Q: What does DFT (r2SCAN) give for an O atom (bonded to 2 Ga; 3.48 Å from the defect) at interstitial H (charge -1; as H on metal; nearest metals Zn at 1.6 Å, Zn at 1.7 Å, In at 3.2 Å, In at 3.4 Å and Zn at 3.4 Å) in low-density non-crystalline InGaZnO$_4$ (mass density 5.53 g/cm³) (remark: such values missed their lab check; a learned potential made the glass; usually not the lowest form at this charge)?
A: The quadrupole coupling C_Q of ¹⁷O is 4.89 MHz and the field-gradient asymmetry η is 0.86.